We ran vdW-DF2 on MgCp2 adsorbed on bare Cu(111) (coverage 1.14 per nm², reacted: split into MgC5H5 (on Cu) and C5H5 (on Cu), 5 Mg-C bonds opened) (remark: the same calculation in r2SCAN+rVV10 missed its lab check; other products may be lower) and found that its reaction energy for chemisorption from the gas, with reaction at the surface (negative = exothermic) is -0.64 eV.

We ran r2SCAN+rVV10 on Si(100)-(2×1) with one F on each dimer atom and adsorbed ZrCl4 (coverage 0.85 per nm², reacted: split into ZrFCl3 (with F from the surface, on F) and Cl (on Si), 1 Zr-Cl bond opened) (remark: not checked against measurements; other products may be lower) and found that its reaction energy for chemisorption from the gas, with reaction at the surface (negative = exothermic) is -0.87 eV.

When atomic O adsorbed on β-Si3N4(0001) with 6.0 NH2 and 6.0 NH per nm² (coverage 0.67 per nm², reacted: NOH2 (with NH2 from the surface, on Si)) is calculated with ωB97M-V//r2SCAN+rVV10 (remark: not checked against measurements; other products may be lower), the reaction energy for chemisorption from the gas, with reaction at the surface (negative = exothermic) is -3.08 eV.

When H2O adsorbate on the Ti-terminated face of bare TiN(111) (coverage 1.08 per nm², reacted: split into OH (on Ti) and H (on Ti), 1 O-H bond opened) is calculated with vdW-DF2 (remark: the same calculation in r2SCAN+rVV10 missed its lab check; other products may be lower), the reaction energy for chemisorption from the gas, with reaction at the surface (negative = exothermic) is -4.05 eV.

When HF adsorbate on a clean bixbyite In2O3(111) slab (coverage 0.56 per nm², reacted: split into F (on In) and H (on O), 1 F-H bond opened) is calculated with HSE06-D3//r2SCAN+rVV10 (remark: not checked against measurements; other products may be lower), the reaction energy for chemisorption from the gas, with reaction at the surface (negative = exothermic) is -1.99 eV.

When SF6/InP(110), clean surface (coverage 0.68 per nm², reacted: split into SF3 (unbound), 2 × F (on In) and F (on P), 3 S-F bonds opened) is calculated with rev-vdW-DF2//r2SCAN+rVV10 (remark: the same calculation in r2SCAN+rVV10 missed its lab check; other products may be lower), the reaction energy for chemisorption from the gas, with reaction at the surface (negative = exothermic) is -2.78 eV.

We ran RPBE-D3//r2SCAN+rVV10 on H2O2 adsorbed on hydroxylated bixbyite Y2O3(111), with 3.1 bridging OH per nm² (coverage 0.52 per nm², reacted: split into O2H (on Y) and H (on O), 1 O-H bond opened) (remark: not checked against measurements; other products may be lower) and found that its reaction energy for chemisorption from the gas, with reaction at the surface (negative = exothermic) is -1.78 eV.

We ran RPBE-D3//r2SCAN+rVV10 on Sn(NMe2)4 adsorbed on amorphous HfO2 with 6.7 OH per nm² (coverage 0.84 per nm², reacted: SnC8H25N4 (with H from the surface, on Hf and O)) (remark: not checked against measurements; one small patch, and a learned potential made the glass; other products may be lower) and found that its reaction energy for chemisorption from the gas, with reaction at the surface (negative = exothermic) is -2.05 eV.

When ClF3 adsorbed on Si0.5Ge0.5(100) with OH on the Si and H on the Ge of each dimer, on alternate sides of the row (coverage 0.82 per nm², reacted: split into Cl (on Si) and 3 × F (on Si), 3 Cl-F bonds opened) is calculated with ωB97M-V//r2SCAN+rVV10 (remark: not checked against measurements; one random arrangement of the alloy; other products may be lower), the reaction energy for chemisorption from the gas, with reaction at the surface (negative = exothermic) is -12.06 eV.

We ran r2SCAN+rVV10 on RuCp2 adsorbed on bare NiSi(010), in the setting Pnma, whose b is the shortest axis (coverage 0.89 per nm², reacted: 2 of its C on 1 Si, its Ru on 1 Si, rearranged, and in the adsorbate 1 Ru-C and 1 C-H bonds opened and 1 Ru-H bond formed) (remark: not checked against measurements; the thin slab distorts; the surface is metastable, as it has a lower form; other products may be lower) and found that its reaction energy for chemisorption from the gas, with reaction at the surface (negative = exothermic) is -1.81 eV.

When Si2Cl6/Ge(100)-p(2×2), clean surface with buckled dimers (coverage 0.78 per nm², reacted: split into Si2Cl5 (on Ge) and Cl (on Ge), 1 Si-Cl bond opened) is calculated with ωB97M-V//r2SCAN+rVV10 (remark: the same calculation in r2SCAN+rVV10 missed its lab check; other products may be lower), the reaction energy for chemisorption from the gas, with reaction at the surface (negative = exothermic) is -2.23 eV.

When ZnMe2 adsorbed on bare β-Ga2O3(010) (coverage 0.73 per nm², reacted: split into ZnCH3 (on O) and CH3 (on Ga), 1 Zn-C bond opened) is calculated with rev-vdW-DF2//r2SCAN+rVV10 (remark: not checked against measurements; the surface is metastable, as it has a lower form; other products may be lower), the reaction energy for chemisorption from the gas, with reaction at the surface (negative = exothermic) is -2.63 eV.

When MeSO3H adsorbed on Ru(0001), with a quarter layer of O in hcp hollows (2×2) (coverage 0.99 per nm², reacted: split into CH3SO3 (on Ru) and H (on O), 1 O-H bond opened) is calculated with r2SCAN+rVV10 (remark: not checked against measurements; other products may be lower), the reaction energy for chemisorption from the gas, with reaction at the surface (negative = exothermic) is -2.14 eV.

When CF2 adsorbed on 4H-SiC(0001), with one OH on each top Si atom (coverage 1.02 per nm², reacted: CHF2 (with H from the surface, on O)) is calculated with ωB97M-V//r2SCAN+rVV10 (remark: not checked against measurements; an idealized termination; other products may be lower), the reaction energy for chemisorption from the gas, with reaction at the surface (negative = exothermic) is -2.41 eV.

When SiMe3Cl adsorbed on bare α-Al2O3(0001) (coverage 0.73 per nm², reacted: split into SiC3H9 (on O) and Cl (on Al), 1 Si-Cl bond opened) is calculated with r2SCAN+rVV10 (remark: not checked against measurements; other products may be lower), the reaction energy for chemisorption from the gas, with reaction at the surface (negative = exothermic) is -2.12 eV.

We ran RPBE on OH(ads) on clean Ti(0001) (coverage 0.84 per nm², reacted: split into O (on Ti) and H (on Ti), 1 O-H bond opened) (remark: the same calculation in r2SCAN+rVV10 missed its lab check; the slab's magnetism is unchecked; other products may be lower) and found that its reaction energy for chemisorption from the gas, with reaction at the surface (negative = exothermic) is -6.59 eV.

When TiCl4/RuAl(110), clean surface (coverage 1.00 per nm², reacted: split into TiCl3 (on Al and Ru) and Cl (on Al and Ru), 1 Ti-Cl bond opened) is calculated with rev-vdW-DF2 (remark: the same calculation in r2SCAN+rVV10 missed its lab check; other products may be lower), the reaction energy for chemisorption from the gas, with reaction at the surface (negative = exothermic) is -2.79 eV.

We ran RPBE-D3//r2SCAN+rVV10 on adsorbed SF4 on TMS-capped α-cristobalite SiO2(101), 2.4 O-TMS/nm² and 2.4 OH/nm² (coverage 0.61 per nm², reacted: split into CH3SF3 (with CH3 from the surface, unbound) and F (on Si), 1 S-F bond opened) (remark: not checked against measurements; one of several forms of this termination; other products may be lower) and found that its reaction energy for chemisorption from the gas, with reaction at the surface (negative = exothermic) is -2.36 eV.

We ran RPBE on SiH3Cl(ads) on clean Ir(111) (coverage 0.98 per nm², reacted: split into SiCl (on Ir) and 3 × H (on Ir), 3 Si-H bonds opened) (remark: the same calculation in r2SCAN+rVV10 missed its lab check) and found that its reaction energy for chemisorption from the gas, with reaction at the surface (negative = exothermic) is -2.53 eV.

We ran RPBE-D3//r2SCAN+rVV10 on NH3 adsorbed on hydroxylated rutile SnO2(110), with 4.7 terminal OH and 4.7 bridging OH per nm² (coverage 0.78 per nm², reacted: NH4 (with H from the surface, unbound)) (remark: not checked against measurements; depends on the slab's thickness; other products may be lower) and found that its reaction energy for chemisorption from the gas, with reaction at the surface (negative = exothermic) is -0.56 eV.

When SiMe3Cl adsorbed on bare α-MoO3(010) (coverage 0.77 per nm², reacted: split into SiC2H6Cl (on O) and CH3O (with O from the surface, unbound), 1 Si-C bond opened) is calculated with ωB97M-V//r2SCAN+rVV10 (remark: not checked against measurements; other products may be lower), the reaction energy for chemisorption from the gas, with reaction at the surface (negative = exothermic) is -0.74 eV.

When HBr(ads) on surface-fluorinated wurtzite-structure ZnO(10-10) with 11.9 F per 100 Å² (coverage 0.75 per nm², reacted: split into Br (on Zn) and H (on O), 1 Br-H bond opened) is calculated with r2SCAN+rVV10 (remark: not checked against measurements; the surface is metastable, as it has a lower form; other products may be lower), the reaction energy for chemisorption from the gas, with reaction at the surface (negative = exothermic) is -1.52 eV.

When RuO4 adsorbed on a free monolayer of MoS2, with one top S in 16 missing (coverage 0.72 per nm², reacted: split into RuO3 (unbound) and O (on Mo), 1 Ru-O bond opened) is calculated with ωB97M-V//r2SCAN+rVV10 (remark: not checked against measurements; other products may be lower), the reaction energy for chemisorption from the gas, with reaction at the surface (negative = exothermic) is -4.07 eV.

We ran r2SCAN+rVV10 on HNEt2 adsorbed on hydroxylated anatase TiO2(001), with 4.7 terminal OH per nm² (coverage 0.78 per nm², reacted: C4H12N (with H from the surface, unbound)) (remark: not checked against measurements; the real surface's reconstruction is left out; other products may be lower) and found that its reaction energy for chemisorption from the gas, with reaction at the surface (negative = exothermic) is -1.43 eV.

We ran r2SCAN+rVV10 on ruthenocene on clean Ni(111) (coverage 1.20 per nm², reacted: split into RuC10H9 (on Ni) and H (on Ni), 1 C-H bond opened) (remark: this method missed its lab check; other products may be lower) and found that its reaction energy for chemisorption from the gas, with reaction at the surface (negative = exothermic) is -1.46 eV.

When HCOOH/RuO2(110), clean surface (coverage 0.85 per nm², reacted: split into CHO2 (on Ru) and H (on O), 1 O-H bond opened) is calculated with r2SCAN+rVV10 (remark: this method missed its lab check; the slab's magnetism is unchecked; the slab's magnetism is probably much exaggerated; other products may be lower), the reaction energy for chemisorption from the gas, with reaction at the surface (negative = exothermic) is -2.87 eV.

When HfI4/Cu2O(111), clean surface (coverage 0.81 per nm², reacted: CuHfI4 (with Cu from the surface, on Cu and O)) is calculated with rev-vdW-DF2//r2SCAN+rVV10 (remark: not checked against measurements; the surface is metastable, as it has a lower form; other products may be lower), the reaction energy for chemisorption from the gas, with reaction at the surface (negative = exothermic) is -4.82 eV.

When OH adsorbed on GaN(0001), with NH2 on three in four of the top Ga atoms and NH3 on the rest (coverage 0.95 per nm², reacted: OH2 (with H from the surface, unbound)) is calculated with RPBE-D3//r2SCAN+rVV10 (remark: not checked against measurements; the slab has an unscreened polarization field; other products may be lower), the reaction energy for chemisorption from the gas, with reaction at the surface (negative = exothermic) is -1.06 eV.

When SiCl4 on AlN(0001) with 0.75 F per top Al atom (coverage 1.00 per nm², reacted: split into SiCl3 (on F) and Cl (on Al), 1 Si-Cl bond opened) is calculated with r2SCAN+rVV10 (remark: not checked against measurements; the slab has an unscreened polarization field; other products may be lower), the reaction energy for chemisorption from the gas, with reaction at the surface (negative = exothermic) is -1.70 eV.

We ran r2SCAN+rVV10 on HCOOH adsorbate on a hydroxylated monoclinic ZrO2(-111) surface with a bridging OH coverage of 4.5 per nm² (coverage 0.75 per nm², reacted: split into CHO2 (on Zr) and H (on O), 1 O-H bond opened) (remark: not checked against measurements; other products may be lower) and found that its reaction energy for chemisorption from the gas, with reaction at the surface (negative = exothermic) is -2.34 eV.

We ran rev-vdW-DF2 on TiBr4(ads) on clean Mo(110) (coverage 0.89 per nm², reacted: split into TiBr2 (on Mo) and 2 × Br (on Mo), 2 Br-Ti bonds opened) (remark: the same calculation in r2SCAN+rVV10 missed its lab check; other products may be lower) and found that its reaction energy for chemisorption from the gas, with reaction at the surface (negative = exothermic) is -4.42 eV.

When hexafluoroacetylacetone (enol) adsorbed on amorphous Si2N2O with 1.7 NH2, 3.4 OH and 3.4 NH per nm² (coverage 0.85 per nm², reacted: split into C5HO2F6 (unbound) and H (on N), 1 O-H bond opened) is calculated with HSE06-D3//r2SCAN+rVV10 (remark: not checked against measurements; one small patch, and a learned potential made the glass; the surface is metastable, as it has a lower form; other products may be lower), the reaction energy for chemisorption from the gas, with reaction at the surface (negative = exothermic) is -0.91 eV.